Formula & Symmetry & Case & Theory & Remark & Result \\
\hline
ordered Sn$_{0.0625}$Ge$_{0.75}$Si$_{0.1875}$ & P3m1 & +3% biaxial strain in the (0001) plane, other dimensions held & LDA & - & energy relative to the unstrained structure 21.79 meV/atom; direction-averaged in-plane stress σ$_{ip}$ (positive for tension) 4.828 GPa \\
ordered Ba$_{2}$Zn$_{0.5}$Cd$_{0.5}$ & P2/m & - & SG4 & - & volume 42 Å³ per atom \\
PdPt$_{7}$Ge$_{2}$ & Cm & - & r²SCAN & - & D$_{calc}$ 16.72 g/cc; mean nearest-neighbour distance 2.501 Å; lattice constant a 7.928 Å; unit-cell edge length b 7.798 Å; cell parameter along the c axis 5.564 Å; cell angle beta (conventional cell) 111.0 deg \\
Be$_{2}$Cd$_{2}$SeTe$_{3}$ & Amm2 & - & r²SCAN & - & harmonic mean of the directional hole effective masses 0.277 m₀ \\
RbNaMg$_{2}$P$_{2}$ & P4mm & - & GGA-PBEsol & - & lowest zone-center optical phonon frequency (negative if imaginary) 86.44 cm⁻¹ \\
Ba$_{2}$MgSb$_{2}$ & P$\bar{3}$m1 & - & GGA-PBEsol & - & mean density of states in a window of roughly ±0.2 eV centred on E$_{F}$ 0.095 states/eV per atom \\
Zr$_{2}$NbMo$_{3}$ & R$\bar{3}$m & - & LAK & - & volume 20 Å³ per atom \\
boron monoselenide (BSe) & R$\bar{3}$m & +1.6% biaxial strain in the (0001) plane & PET-MAD-S 1.6+D3(BJ) (machine-learned potential) & - & volume 16 Å³ per atom \\
SnSSe & Pmn2$_{1}$ & - & rVV10 & - & volume 25 Å³ per atom \\
ScInAl$_{2}$N$_{4}$ & R3m & - & PET-OMat-S (machine-learned potential) & - & isotropic shear modulus μ (Hill approximation) 126.2 GPa; Hill Young's modulus E$_{H}$ 315.0 GPa; elastic stiffness coefficient c$_{11}$ 404.2 GPa; elastic stiffness coefficient c$_{12}$ 136.9 GPa; elastic stiffness coefficient c$_{13}$ 79.25 GPa; elastic stiffness coefficient c$_{33}$ 475.4 GPa \\
In$_{4}$GaP$_{2}$Sb$_{3}$ & R3m & +2.4% biaxial strain in the (0001) plane, other dimensions held & PET-OMat-S (machine-learned potential) & without LO-TO splitting & maximum zone-center phonon frequency (no LO-TO splitting) 281 cm⁻¹ \\
BeZnS$_{2}$ & Pmn2$_{1}$ & - & SG4 & - & isotropic shear modulus μ (Hill approximation) 45.94 GPa; Hill Young's modulus E$_{H}$ 117.2 GPa; E − E(I$\bar{4}$2d) 12.64 meV/atom; Poisson's ratio (Voigt–Reuss–Hill average) 0.275; longitudinal wave speed c$_{L}$ in a polycrystal 6.510 km/s \\